r²SCAN predicts that PdGa/AlP(110) has an interfacial energy of 1.18 J/m^2. a dielectric-dependent hybrid+SOC predicts that LaAlxSc1−xO3 (x = 0.75)/BaxSr1−xGeO3 (x = 0.5) on a (001) SrTiO3 substrate (remark: this method failed a lab check: barrier for electrons) has a conduction band offset of Ba0.5Sr0.5GeO3 with respect to LaAl0.75Sc0.25O3 of -4.668 eV. HSE gives tetragonal AgInS2(110) deposited on tetragonal ZnSiAs2(110) (remark: not checked against measurements) a valence band offset of AgInS2 with respect to ZnSiAs2 of -0.85 eV and a conduction band offset of AgInS2 with respect to ZnSiAs2 of -1.08 eV. HSE06+SOC predicts that Si0.21875Ge0.75Sn0.03125/Ge on a (001) Ge substrate has a conduction band offset of Ge with respect to Si0.21875Ge0.75Sn0.03125 of -0.005 eV, a valence band offset of Si0.21875Ge0.75Sn0.03125 with respect to Ge of -0.117 eV, a theoretical bandgap of Si0.21875Ge0.75Sn0.03125 of 0.838 eV and a theoretical bandgap of Ge of 0.716 eV. r²SCAN predicts that Ge→Bi substitution at the NiGe(010)/Ge(001) junction interface (impurity sheet density 0.78×10¹⁴ cm⁻²) (remark: the Fermi level reaches a band edge; an idealized interface; this method failed its lab check) has a change in n-type Schottky barrier height (doped − undoped) of -0.05 eV. r²SCAN+rVV10 predicts that cubic HoTl(110) on a tetragonal Ba2OTe(001) substrate has a shortest interatomic distance across the interface of 3.12 Å and a potential step due to the interface dipole of 1.29 eV. r²SCAN+rVV10 with HSE06 band edges gives cubic YNi2(100) on a tetragonal Na2HgO2(001) substrate (remark: this method failed a lab check: a barrier's change between two metals on one substrate) an n-type barrier height of 0.14 eV and a p-type barrier height of 2.65 eV. r²SCAN+rVV10 gives orthorhombic Cu2GeTe3(101) on a cubic Al(111) substrate a work of interfacial separation of 1.22 J/m^2, a shortest interatomic distance across the interface of 2.50 Å and a CPD of 0.56 eV.